First-principles data

Q: What does HSE06 ΔSCF on r2SCAN+rVV10 geometries give for a Cl atom (bonded to Hf; accepting an H bond from O; one of 4 alike) of intact adsorbed HfCl4 on α-cristobalite SiO<sub>2</sub>(101) with OSiMe3 and OH coverages of 2.4 and 2.4 nm⁻² (coverage 0.61 per nm²) (remark: its lab check passed, but had no case like this; one of several forms of this termination)?
A: The Cl 2p3/2 BE (vs. E<sub>vac</sub> of the adsorbate-free surface, one-point calibration to experiment) is 204.11 eV.

Task: estimate the PBEsol ΔSCF on r2SCAN+rVV10 geometries result for a Cl atom (in Cl4Mo; bonded to Mo, and to 2 Co of the surface) of reacted MoCl5 (split into Cl4Mo (on Co) and Cl (on Co)) on bare Co(0001) (coverage 1.19 per nm²) (remark: its lab check passed, but had no case like this; other products may be lower).
Answer: Cl 2p3/2 core-level binding energy relative to E<sub>F</sub> (calibrated against one experimental peak) 198.79 eV